Computed values

titanium–tellurium neutral-atom pair in isolation, collision: head-on, energy: CM frame, electronic state: lowest found / scalar-relativistic Hartree-Fock (remark: not checked against measurements) / distance of closest approach r_0 at E = 1 eV: 2.066 Å / distance of closest approach r_0 at E = 3 eV: 1.973 Å / distance of closest approach r_0 at E = 10 eV: 1.744 Å / distance of closest approach r_0 at E = 30 eV: 1.471 Å / distance of closest approach r_0 at E = 100 eV: 1.152 Å / distance of closest approach r_0 at E = 300 eV: 0.869 Å
magnesium–tin neutral-atom pair in isolation, collision: head-on, energy: CM frame, electronic state: lowest found / scalar-relativistic PBE0 (remark: not checked against measurements) / distance of closest approach r_0 at E = 1000 eV: 0.523 Å / distance of closest approach r_0 at E = 3000 eV: 0.3522 Å